DFT results

At the DFT (PBEsol) level, the tetragonal MgZn2SSe2(100) surface (space group I-4m2, no. 119) (7.9 Å thick layer) shows an ionization energy of 5.97 eV.
At the DFT (PBEsol) level, Rh incorporated on the Co sublattice (Rh_Co) in a sheet of AuCoF6 (1 in every 4 substituted) shows an ionization energy of 7.63 eV.
At the HSE06 hybrid DFT level, the monoclinic GaAl3P2Sb2(010) surface (space group Cm, no. 8) (10.3 Å thick layer) shows an ionization energy of 5.58 eV.
According to r2SCAN meta-GGA, a (11-20) film of MgCuAs (about 8 Å thick (on the ordered crystal's own axes), with Hg for the outermost Mg) has an ionization energy of 4.89 eV.